Within r²SCAN, Pd15HfY4 [P4/mmm] is found to have an electronic density of states N(EF) with SO coupling of 0.28 per eV per atom.
Within r²SCAN, Ga2Au2ZrSc [P-6m2] is found to have an electronic density of states N(EF) with SO coupling of 0.60 per eV per atom.
AuCu2Pt5 [Pbam] was studied in r²SCAN, where its electronic density of states N(EF) with SO coupling equals 0.92 per eV per atom.
Within r²SCAN, Ta4Nb2C5 [C2/m] is found to have an electronic density of states N(EF) with SO coupling of 0.33 per eV per atom and a spin-orbit-corrected cohesive energy E_coh of 8.05 eV per atom.
Within r²SCAN, Nb4C2SbP [P-6m2] is found to have an electronic density of states N(EF) with SO coupling of 0.46 per eV per atom.
Within r²SCAN, LaPtGe [Imm2] is found to have an electronic density of states N(EF) with SO coupling of 0.36 per eV per atom.
Within r²SCAN, Cu5Pt2Pd2 [P-1] is found to have an electronic density of states N(EF) with SO coupling of 0.42 per eV per atom.
Ir2Te2BrCl [Pmm2] was studied in r²SCAN+rVV10, where its electronic density of states N(EF) with SO coupling equals 0.05 per eV per atom.